Computed values

amorphous InGaZnO4 (cooled at 270 K/ps), O atom (bonded to 1 In, 1 Ga and 2 Zn at 1.84 to 2.46 Å), defect-free, quenched sample 2; LAK on r2SCAN geometries (remark: such values missed their lab check; a learned potential made the glass); quadrupole coupling C_Q of ¹⁷O: 2.72 MHz